O hopping along O-Si³⁺-O in amorphous SiO2 with an oxygen vacancy (around 1: Si-O-Si 115° and 127°) was studied in PET-MAD (a learned potential), where its reaction energy of the hop equals 0.0629 eV and its migration barrier equals 1.23 eV.

the Si atom jump along Si(0)–Si(2+)–O (entry 12, d(Si–Si) = 2.33 Å, θ(Si–O–Si) = 138°) in Si(001)/SiO₂ interface model A was studied in PET-MAD (a learned potential), where its reaction energy of the hop equals 0.0134 eV and its migration barrier equals 1.90 eV.

S hopping along O-Si⁴⁺-CH2(for O) in amorphous SiO2 with an oxygen vacancy (around 128: Si-O-Si 166° and 131°) was studied in HSE06 (VASP, on relaxed structures, test path: True), where its reaction energy of the hop equals -1.97 eV and its migration barrier equals 1.97 eV.

the Sb jump across Si(II)-O-Si(III) bridge no. 30 (bond angle 171°) of a rough SiO₂/Si(001) interface at a strain of +6.0% was studied in r²SCAN (CP2K, on a learned potential's structure), where its reaction energy of the hop equals -0.0822 eV and its migration barrier equals 1.37 eV.

B hopping along O-Ge(for Si⁴⁺)-O at a thick rough Si(001)/SiO2 interface, model C (around 24: Si-O-Si 136° and 125°) at -2.0% strain with charge +1 was studied in PET-MAD (a learned potential), where its reaction energy of the hop equals -0.643 eV and its migration barrier equals 1.45 eV.

Si hopping along Si¹⁺-O-Ge(for Si⁴⁺) at a Si(110)/SiO2 interface, model A (across 8: Si-O-Si 135°) at -0.1% strain was studied in PET-MAD (a learned potential), where its reaction energy of the hop equals -0.382 eV and its migration barrier equals 0 eV.

Within r²SCAN (CP2K, on a learned potential's structure), the Si(+1)–O–Si(+4) diffusion step for H at crossing 16 (140° Si–O–Si angle) of the model D Si(110)–SiO₂ boundary is found to have a reaction energy of the hop of 0.139 eV and a migration barrier of 1.03 eV.

Within PET-MAD (a learned potential), the carbon diffusion step along C–C–C on the Si(III), O and Si(IV) positions, respectively, at the interface between (111) silicon and SiO₂ (model A, across site no. 33, where the Si–O–Si angle is 149°) is found to have a reaction energy of the hop of -0.0723 eV and a migration barrier of 2.47 eV.

thallium diffusing by the O-Si⁴⁺-O route where SiO₂ meets the Si(001) substrate (interface model A, around site 9, Si-O-Si bridging angles 134° and 138°) was studied in PET-MAD (a learned potential), where its reaction energy of the hop equals 6.83 eV and its migration barrier equals 7.27 eV.

C hopping along Si³⁺-CH2(for O)-Si³⁺ at a Si(110)/SiO2 interface, model D (across 29: Si-O-Si 160°) at +5.0% strain was studied in PET-MAD (a learned potential), where its reaction energy of the hop equals 0.764 eV and its migration barrier equals 0.764 eV.

the Pd diffusion step at the model B Si(001)–SiO₂ boundary (pathway Si3+–Si3+–O, entry 1, r(Si–Si) = 2.26 Å, θ(Si–O–Si) = 123°) with +0.8% applied strain was studied in PET-MAD (a learned potential), where its reaction energy of the hop equals 1.85 eV and its migration barrier equals 2.27 eV.

the B jump across Si(II)-O-Si(III) bridge no. 31 (bond angle 172°) of a rough SiO₂/Si(001) interface at a strain of +6.0% was studied in PET-MAD (a learned potential), where its reaction energy of the hop equals 0.643 eV and its migration barrier equals 1.54 eV.

Within PET-MAD (a learned potential), the Be jump along Si(0)-Si(2+)-O in model A of the SiO₂/Si(001) interface (entry 12, Si-Si bond length 2.33 Å, Si-O-Si bond angle 138°) at an applied strain of +4.0% is found to have a reaction energy of the hop of -1.30 eV and a migration barrier of 0.308 eV.

sulfur diffusion (charge q = +1) via the Si⁰–Si²⁺–O pathway at the -1.5% strained SiO₂/Si(001) interface (model B, entry 21, d(Si–Si) = 2.35 Å, ∠Si–O–Si = 142°) was studied in PET-MAD (a learned potential), where its reaction energy of the hop equals 2.71 eV and its migration barrier equals 3.43 eV.

Within HSE, O hopping along Si¹⁺-CH2(for O)-Si³⁺ at a Si(001)/SiO2 interface, model B (across 31: Si-O-Si 167°) at +7.0% strain is found to have a reaction energy of the hop of -0.381 eV and a migration barrier of 3.02 eV.

Pb migration along the Si¹⁺–Si¹⁺–O path at the Si(110)/SiO₂ interface (model D, entry 51, Si–Si distance 2.46 Å, Si–O–Si angle 149°) under +3.0% strain was studied in r²SCAN (CP2K, on a learned potential's structure, spin orbit: False), where its reaction energy of the hop equals -0.435 eV and its migration barrier equals 0.356 eV.

Within HSE, bismuth diffusing across site 5 along the 132° Si³⁺-O-Si⁴⁺ bridge at the SiO₂/Si(110) interface (model C) is found to have a reaction energy of the hop of 0.0741 eV and a migration barrier of 0.676 eV.

the Si⁰ → Si²⁺ → O hop of Zr in Si(001)/SiO₂ interface model B (entry 21, d_Si-Si = 2.35 Å, θ_Si-O-Si = 142°, strain ε = -1.5%) was studied in PET-MAD (a learned potential), where its reaction energy of the hop equals 0.736 eV and its migration barrier equals 2.05 eV.

Within r²SCAN (VASP, on a learned potential's structure), Se migration along Si⁴⁺-O-Si⁴⁺ in amorphous SiO₂ (model B, across site 16, Si-O-Si angle 130°) under -2.1% strain is found to have a reaction energy of the hop of 0.0629 eV and a migration barrier of 1.01 eV.

the Si(III)–CH₂–Ge migration path of O at the Si(001)–SiO₂ boundary (structure A, bridging O replaced by CH₂ and Si(IV) by Ge, across site 12, Si–O–Si = 140°) was studied in HSE06 (CP2K, on a learned potential's structure), where its reaction energy of the hop equals 1.00 eV and its migration barrier equals 3.61 eV.

the Ge diffusion step at the Si(110)-SiO₂ interface (model D, entry 51, path Si1+ → Si1+ → O, Si-Si = 2.46 Å, Si-O-Si = 149 deg) was studied in PET-MAD (a learned potential), where its reaction energy of the hop equals -0.283 eV and its migration barrier equals 0.759 eV.

Within PET-MAD (a learned potential), As diffusion via the Si²⁺-O-Si⁴⁺ pathway (across 27, ∠Si-O-Si = 160°) at the rough SiO₂/Si(001) interface is found to have a reaction energy of the hop of 0.279 eV and a migration barrier of 0.833 eV.

Within PET-MAD (a learned potential), C hopping along NH(for O)-Ge(for Si⁴⁺)-NH(for O) at a Si(001)/SiO2 interface, model A (around 4: Si-O-Si 126° and 162°) at -4.5% strain is found to have a reaction energy of the hop of 1.61 eV and a migration barrier of 3.08 eV.